Calculated properties

GGA-PBE run on Hg1 Pb1 S1 Te1 (P4/mmm, no. 123), at a pressure of 1.5 GPa finished: density of states N(E) averaged over approximately EF ± 0.2 eV = 0.351 states/eV per atom